First-principles data

Formula & Space group & System & Theory & Remark & Result \\
\hline
Sb4Se5S & Pmn21 & sheet, thickness of 2 layers & HSE06@PBE & - & valence band maximum below the vacuum level 5.39 eV \\
Pt3Au & Pm-3m & - & MACE-MPA-0 (machine-learned potential) & - & average volume per atom 16.1 Å³ per atom \\
Cs2FCl & R-3m & neutral V_F, (0001) biaxial strain ε = -1.2% (indexed on the ordered crystal's axes), 28 atoms per cell & PBEsol & doubtful & total magnetic moment per cell 1.001 Bohr magnetons \\
GeSi3O8 & C2/m & N_O (site 1 of 3), 1-in-24 replacement & SevenNet-0 (machine-learned potential) & - & substitution energy 4.80 eV \\